Computed values

Within ωB97M-V//ωB97X-D3(BJ), gaseous CuCl(thf) (name: chloro(tetrahydrofuran)copper) is found to have a Cu 3d component of the MO emptied upon vertical ionization of 51 %, a Cl 3p component of the MO emptied upon vertical ionization of 43 % and a root-mean-square (RMS) radius of the orbital from which the electron is removed in vertical ionization of 1.5 angstrom.